First-principles data

* Au3GeBi [Imma]: r2SCAN maximum ρλ over the transport axes 34.6 ×10⁻¹⁶ Ω m²
* C7H5KO5S [P-1]: r2SCAN+rVV10 mean Bader basin volume V_Bader of K 19.8 Å³, mean Bader basin volume V_Bader of H 5.0 Å³, mean Bader basin volume V_Bader of C 9.8 Å³, mean Bader basin volume V_Bader of O 17.7 Å³, mean Bader basin volume V_Bader of S 5.1 Å³
* Zn12InGa7 [R-3m]: r2SCAN PDOS(EF) of zinc 3d orbitals per eV per atom of Zn 0.009, PDOS(EF) of indium 5s orbitals per eV per atom of In 0.17, PDOS(EF) of indium 5p orbitals per eV per atom of In 0.29, PDOS(EF) of gallium 4s orbitals per eV per atom of Ga 0.10, PDOS(EF) of gallium 4p orbitals per eV per atom of Ga 0.34
* K4Y3NpSe8 [R-3m]: r2SCAN+rVV10 ΔEf -1.99 eV/atom
* VPt6Al [P4/mmm]: r2SCAN maximum ρλ over the transport axes 22.8 ×10⁻¹⁶ Ω m²
* MgCrO(PO4) [C2/c]: r2SCAN+U n-type DOS effective mass 3.4 m_0, effective conduction band density of states (300 K) 1.6e+20 per cm³, energy separation to the next conduction band of the same spin 0.12 eV, hole effective mass 5.3 m_0, hole density-of-states effective mass 17 m_0, effective density of states in the valence band at 300 K 1.8e+21 per cm³
* Cs2AgPdF6 [Fm-3m]: r2SCAN CIELAB lightness L* 51, CIE 1976 a* coordinate -25, CIELAB b* -13, colour coordinate C* (CIELAB) 28
* Sc6In2N [Fm-3m, no. 225]: r2SCAN mean net atomic charge of Sc from Bader analysis 1.28 e, mean net atomic charge of In from Bader analysis -2.45 e, mean net atomic charge of N from Bader analysis -2.13 e
* VRhPt14 [P4/mmm, no. 123]: r2SCAN maximum ρλ over the transport axes 8.28 ×10⁻¹⁶ Ω m², transport spin polarization 3 %
* La2RhIn8 [P4/mmm]: r2SCAN n(La 5d) per atom summed over filled states 2.5, lanthanum 5d band centre (filled states only, Fermi level at zero) -2.22 eV, n(La 4f) per atom summed over filled states 0.1, lanthanum 4f band centre (filled states only, Fermi level at zero) -1.21 eV, n(Rh 4d) per atom summed over filled states 8.4, rhodium 4d band centre (filled states only, Fermi level at zero) -2.37 eV
* Ba2Ag3Se2S2 [I4/mmm, no. 139]: r2SCAN+rVV10 bulk modulus B 51 GPa
* Cs2ZrI2Br4 [I4/mmm]: r2SCAN+rVV10 cesium electric field gradient (Vzz) 1.39 ×10²¹ V/m², Cs-site field-gradient asymmetry parameter 0.00, modulus of the cesium nuclear quadrupole coupling e²Qq/h 0.115 MHz, highest ν_NQR(Cs) 0.025 MHz, zirconium electric field gradient (Vzz) 3.73 ×10²¹ V/m², Zr-site field-gradient asymmetry parameter 0.00
* InGa3 [Fm-3m, no. 225]: r2SCAN spectral reflectance R(λ) at 450 nm 94 %, spectral reflectance R(λ) at 550 nm 94 %, spectral reflectance R(λ) at 633 nm 94 %, spectral reflectance R(λ) at 650 nm 94 %
* MgAg5Ga6 [C2/m, no. 12]: r2SCAN mean Bader basin volume V_Bader of Mg 6.2 Å³, mean Bader basin volume V_Bader of Ag 19.0 Å³, mean Bader basin volume V_Bader of Ga 17.9 Å³
* Y3GaTe6 [Cmc21]: r2SCAN+rVV10 shifted to the HSE06 gap long-wavelength refractive index 2.99, ε∞ 8.93, index of refraction n for 589 nm light 3.54, long-wavelength refractive-index anisotropy 0.070, optical anisotropy Δn (589 nm) 0.246, absorption threshold for vertical transitions at α = 1 μm⁻¹ 1.64 eV
* Ca12Zn6Sn [Im-3, no. 204]: r2SCAN unscreened plasma frequency 2.21 eV, Fermi velocity vF (rms) 3.37 ×10⁵ m/s, interconnect figure of merit ρλ 36.8 ×10⁻¹⁶ Ω m²